Simulation summary

crystal, space group, system, method, remark, result
free pair of neutral tin and gold atoms, -, lowest of the calculated electronic states, scalar-relativistic r2SCAN, -, E_HOMO at R = 1.5 Å -4.56 eV; E_HOMO at R = 1.6 Å -4.38 eV; E_HOMO at R = 1.8 Å -4.20 eV; E_HOMO at R = 2 Å -4.16 eV; E_HOMO at R = 2.2 Å -4.19 eV; E_HOMO at R = 2.4 Å -4.27 eV
fifth transition state in the aqueous cleavage of the Si-N bond of Si(NH2)F2-NH2 (a cluster model of silicon nitride) by HF with H3O⁺, -, "3 further explicit waters, etchant at 1 mol/L, its parts already together, associative path; at this point: Si-N breaks", ωB97M-V/SMD//B3LYP-D4, -, Wiberg bond order (WBO) of the silicon–nitrogen bond to the leaving group 0.06; central Si atomic charge (IAO) 2.01 e; partial charge on the leaving nitrogen from intrinsic atomic orbital analysis -0.86 e
cubic Ni2Zn3Ge, Fd-3m, at the r2SCAN equilibrium geometry, LAK + Boltzmann transport with a constant relaxation time, the same calculation in r2SCAN missed its lab check on Hall coefficients for a constant mean free path, "ordinary Hall effect (OHE) coefficient at 295 K (weak field, negative for electrons) 2.21 ×10⁻¹⁰ m³/C"
free pair of neutral phosphorus and chromium atoms, -, "lowest-energy electronic solution found, head-on encounter, energy as ECM", scalar-relativistic LDA, not checked against measurements, turning-point distance for a collision energy of 1000 eV 0.4525 Å; turning-point distance for a collision energy of 3000 eV 0.2981 Å
the gas-phase reaction Zn(OEt)2 → Zn(OH)(OEt) + C2H4, -, -, transition-state theory on CCSD(T)//PBE0-D3(BJ), not checked against measurements, log10 k∞ (s⁻¹) at 200 °C -14.4; log10 k∞ (s⁻¹) at 300 °C -9.4; log10 k∞ (s⁻¹) at 400 °C -5.9
the gas-phase dissociative electron attachment e⁻ + GaH(OH)2 → Ga(OH)2⁻ + H, -, -, PBE0-D3(BJ)//ωB97X-D3(BJ), not checked against measurements, thermodynamic threshold energy at 0 K 1.28 eV
a-GaZnO (Ga:Zn = 1:2), -, "Zn atom (neighbours O at 1.96, 1.96, 2.02 and 2.06 Å; nearest metal Zn at 2.79 Å; 4.03 Å from the defect) at an O vacancy (charge +1; the missing O was bonded to 2 Ga and 1 Zn; nearest metals Zn at 1.8 Å, Ga at 1.9 Å, Ga at 2.3 Å, Zn at 2.8 Å and Ga at 3.4 Å)", DFT-r2SCAN, a learned potential made the glass; it may ionize in a larger cell; this form is never the stable one in HSE06, s-projected atomic spin population (PAW sphere) 0.005 electrons; atomic p spin population (PAW sphere) 0.002 electrons; on-site d spin population (PAW sphere) 0.003 electrons
a-W48Si12N40, -, "liquid-quenched, without atomic vibrations", PBEsol + Kubo-Greenwood, the same calculation in r2SCAN missed its lab check on glasses; a learned potential made the glass, residual resistivity ρ0 245 μΩ-cm
the reaction Rh(C2H5)F2* → Rh(C2H5)F* + F* on Al/Rh-terminated RhAl(110), -, -, optB88-vdW//rev-vdW-DF2, this method puts whole depositions too far uphill, reaction energy with each species adsorbed separately -0.11 eV
"thermal-mode ALD Mo on Mo(110) (precursor: Mo(C6H6)2, co-reactant: HCOOH)", -, "doses: 10 Pa for 2 s then 100 Pa for 10 s, with 5 s purges", a mean-field microkinetic model on rev-vdW-DF2 (worse than guessing on published processes), "this model missed its lab check; the model has no sink for the precursor's carbon, so any that stays limits growth; saturation is unsure, as dense layers rebuild the surface; self-limited growth, with solid MoO2 favoured; growth that counts as self-limited may still rise with the dose", net Mo GPC at 200 °C 21 atoms/nm²
Si-N bond scission by aqueous HF in Si(NH2)2(OH)-NHSiH3 (a model cluster for Si3N4), -, "1 M etchant, 3 more waters treated explicitly, associative channel, distinct from the lowest-lying path found", ωB97M-V/SMD//B3LYP-D4, this method missed its lab check; ωB97M-V's Si-N barriers are far below those from measured etch rates, "free energy of activation ΔG_act (25 °C, max. rise from reactants or any prior minimum) 52.3 kJ/mol"
"dissociative electron ionisation of an isolated HN3 molecule giving neutral N2H, N⁺ and 2 outgoing electrons", -, parent molecule: hydrazoic acid, PBE0-D3(BJ)//ωB97X-D3(BJ), -, thermodynamic threshold energy at 0 K 19.27 eV